DFT results

At the r2SCAN meta-GGA level, PbZn5S4Te2 (space group Cm) shows a harmonic average of the effective mass of holes over crystal directions of 0.533 m₀.